Calculated properties

Crystal  Symmetry  Method  Remark  Result
monoclinic Cs4Cu4TeSe3  Cm  HSE06  -  calculated density 4.041 g/cm3; average nearest-neighbor distance 2.768 angstrom; a-axis length 11.24 angstrom; lattice parameter b 10.63 angstrom; cell length c 8.401 angstrom; lattice angle β of the conventional cell 109.5 °
orthorhombic ScV3O4Cl4  Fmm2  HSE12  -  calculated electronic band gap 3.33 eV
monoclinic MgAlSiN3  P2_1  HSEsol  -  lowest optical phonon frequency at Γ (imaginary shown as negative) 245.5 cm-1
tetragonal Zr2AuCu  P4/mmm  LDA  doubtful  average DOS within approximately ±0.2 eV of the Fermi level 1.121 states/eV per atom